Simulation summary

| compound | case | theory | remark | r(O-Ta) [angstrom] | O–Ta(ads) bond length [angstrom] |
|---|---|---|---|---|---|
| am-Ta2O5 with a surface OH concentration of 4.7 per nm² | surface O atom (bonded to Ta, and to Ta of the adsorbate; 0.4 Å below the adsorbate-free surface's top heavy atom) beside the adsorbed product of the step O-Ta(NtBu)(NEt2)2* + H2O → O-Ta(NtBu)(NEt2)(OH)* + HNEt2 (earlier: Ta(NtBu)(NEt2)3 binds at O-H and loses NEt2 as HNEt2), at a coverage of 0.79/nm² | r2SCAN+rVV10 | one small patch, and a learned potential made the glass; the surface is metastable, as it has a lower form; the product may have lower forms | 1.86 | 1.96 |